First-principles data

Cd2Zn4(NH2)3F9 (P21) by HSE => calculated band-gap energy 4.6 eV
Sr4GeTe2 (Cc) by HSE => calculated band-gap energy 1.2 eV
Ba24IrO(BO2)(BO3)7P7(010) slab (Cm) by r²SCAN => ionization energy 2.6 eV
NaGe10MoTe8Se4 (P3m1) by r2SCAN+rVV10 => ΔEf -0.1 eV/atom
orthorhombic Ca2Si by the study of doping limits (r2SCAN, against HSE06's band edges) => p-type doping limit relative to the valence band maximum -0.32 eV, EC − EF at the n-type doping limit -0.69 eV
LaTa5O14 (Pmma) by r²SCAN => shear elastic modulus 86 GPa, Young's modulus (Y) 229 GPa
CuGa (P63/mmc) by r2SCAN+rVV10 => total magnetic moment per atom 0.0 μB/atom
CaSnF6 (P21/c) by rev-vdW-DF2 => ΔEf -3.1 eV/atom
BaSiN2 (Cmce) by r²SCAN => shear elastic modulus 41 GPa, Young's modulus (Y) 108 GPa
In2Hf3S6(0001) slab (P-31m) by r²SCAN (remark: on (0001), next to In) => r2SCAN final-state (FS) energy of H2 split into neighbouring adsorbates 0.85 eV
TmP (Fm-3m) by r²SCAN (remark: 4f moments left out) => total magnetic moment per atom 0.0 μB/atom
LuNb3O6 (R-3) by r²SCAN => ΔEf -2.9 eV/atom
monoclinic Ga2O3 by r²SCAN => crystal density 5.93 g/cc, energy above the convex hull of competing phases -335 meV/atom, cohesion energy 4.93 eV/atom; vs measured: density = 5.88 g/cm³ (beta), cohesive energy = 4.94 eV per atom (heats of formation)
PbSc2S4 (Cmcm) by r²SCAN => crystal density 4.62 g/cc, energy above the convex hull of competing phases 13 meV/atom, cohesion energy 4.99 eV/atom; vs measured: PbSc2S4 (orthorhombic): density = 4.711 g/cm³ (X-ray density)
Mg2CdTe3 (Pnnm) by r2SCAN+rVV10 => shear elastic modulus 12 GPa, Young's modulus (Y) 32 GPa
Nb6PdAu (Pm-3) by r²SCAN => crystal density 10.19 g/cc, energy above the convex hull of competing phases 18 meV/atom, cohesion energy 5.91 eV/atom, Fermi-level density of states 1.40 per eV per atom